amorphous SiO₂ with a surface OH density of 4.1 nm⁻², C atom (in a molecule with no bond to the surface; bonded to 2 H and 2 C) of intact adsorbed Si(nPr)Cl3, adsorption density 0.69 nm⁻² / HSE06 ΔSCF on r²SCAN+rVV10 geometries (remark: not checked against measurements; one small patch, and a learned potential made the glass; the surface is metastable, as it has a lower form) / core-level C 1s binding-energy shift (relative to C bonded to 2 H and 2 C in gaseous Si(nPr)Cl3): -0.84 eV